Simulation summary

formula  space group  case  theory  result
Ge2 Nb2 Ni1 Pt1  #14  superlattice period 2 + 2  PET-OMat-S (machine-learned potential)  volume 15.4 Å³ per atom
Au3 Ce2 Ga1 La2  #25  superlattice period 1 + 1  DFT (r2SCAN)  calculated band gap 0.00 eV